We ran GGA-PBEsol on the (101) surface of BaRhB (space group P4/nmm) (10.8 Å film) and found that its work function φ is 3.2 eV. We ran HSE on the (11-20) face of Al2Ta3ZrC2 (space group P3m1) (6.2 Å film) and found that its work function φ is 3.5 eV. When a (100) thin film of BiAu2Pd2 (about 14 Å thick (on the ordered crystal's own axes)) is calculated with LDA, the work function φ is 5.2 eV. We ran HSE on the (11-20) face of ZnV4C2S (space group P-6m2) (6.0 Å film) and found that its work function φ is 4.1 eV. When a (001) thin film of AuNi (about 14 Å thick, with Pd for the outermost Au) is calculated with r²SCAN, the work function φ is 4.7 eV. We ran HSE03 on the (001) surface of TaAl (space group I41/amd) (10.7 Å film) and found that its work function φ is 4.1 eV. We ran HSE on the (001) face of SnAg2Pd3 (space group P2/m) (20.8 Å film) and found that its work function φ is 4.7 eV. We ran HSE on the (101) face of Ga3Ti5 (space group I4/mcm) (4.4 Å film) and found that its work function φ is 3.9 eV. We ran BEEF-vdW on the (0001) face of ZnPt6La2 (space group P-3m1) (12.1 Å film) (remark: doubtful) and found that its work function φ is 5.0 eV. We ran r2SCAN+SOC on the (11-20) face of ZnPtBa (space group P63/mmc) (8.8 Å film) and found that its work function φ is 2.8 eV. We ran GGA-PBEsol on the (110) face of Co2Fe3 (space group P4/mmm) (7.9 Å film) and found that its work function φ is 5.0 eV. We ran HISS+SOC on the (100) face of GaNi2Ge2 (space group Pmmn) (6.0 Å film) and found that its work function φ is 4.9 eV. We ran HSE03 on the (001) face of Al5Ni2 (space group C2/c) (6.6 Å film) and found that its work function φ is 4.4 eV. We ran HISS on a (10-11) thin film of Al7Ta6 (about 13 Å thick, with Ge for the outermost Al) and found that its work function φ is 3.9 eV. We ran r²SCAN on the (001) face of Sn2CuBa (space group Cmcm) (6.9 Å film) and found that its work function φ is 3.6 eV. When the (010) surface of Au2Al (space group Cmc21) (8.8 Å film) is calculated with HSE, the work function φ is 4.7 eV. When the (100) face of Mo8V3 (space group C2/m) (9.4 Å film) is calculated with r²SCAN, the work function φ is 4.3 eV. When the (110) face of ZrYN2 (space group P4/mmm) (7.0 Å film) is calculated with TM, the work function φ is 1.9 eV. When the (100) face of RhZrMg (space group P4/nmm) (13.0 Å film) is calculated with LDA, the work function φ is 3.5 eV. We ran HSE on the (10-10) surface of Sc3Au2CuZn3 (space group P-62m) (18.2 Å film) and found that its work function φ is 3.6 eV. We ran mBEEF on a sheet of Ti2SbTe2 (space group R-3m) (2 layers) and found that its work function φ is 5.0 eV. We ran SG4 on a 2D sheet of PtCoSe4 (space group C2/m) (2 layers) and found that its work function φ is 5.2 eV. We ran r2SCAN+SOC on the (110) face of ZnIr3V2 (space group P4/mmm) (7.9 Å film) and found that its work function φ is 5.0 eV. We ran GGA-PBEsol on the (100) face of AlNi7 (space group I4/mmm) (8.7 Å film) and found that its work function φ is 4.9 eV. When the (110) face of Sn2GaSb (space group I-42d) (6.7 Å film) is calculated with HSE (remark: doubtful), the work function φ is 4.5 eV. We ran MVS on a (100) thin film of Pd8SbTe2 (about 7 Å thick (on the ordered crystal's own axes), with Se for the outermost Te) and found that its work function φ is 4.7 eV. When a (110) film of CaMgYZn (about 10 Å thick) is calculated with optB88-vdW, the work function φ is 2.4 eV. When the (0001) surface of TaSn2 (space group P6422) (7.4 Å film) is calculated with r²SCAN, the work function φ is 4.3 eV. We ran HSE12s on a (101) film of Nb2Pt (about 12 Å thick, with Hf for the outermost Nb) and found that its work function φ is 4.0 eV. When a strontium-on-lanthanum substitution in a sheet of TlLaI (1 in 8) is calculated with PBEsol+D3 (remark: doubtful), the work function φ is 4.2 eV. When the (010) face of SnIn5Ag2 (space group Cm) (6.4 Å film) is calculated with HSE (remark: doubtful), the work function φ is 4.1 eV. When the (110) face of BiIrSc (space group F-43m) (6.8 Å film) is calculated with GGA-PBEsol, the work function φ is 4.0 eV.